| Compound | Space group | System | Method | Result |
|---|---|---|---|---|
| Mg6Hf2ZrIn3 | C2/m | at 6 GPa | r2SCAN | maximum distance from Hf to its first-shell neighbors 3.049 angstrom; volume change -6.959 % |
| HfSe3 | P21/m | (001)-plane biaxial strain: -1.5% | r²SCAN+D3(BJ) | maximum distance from Hf to its first-shell neighbors 2.840 angstrom; strain perpendicular to the (001) plane 0.739 % |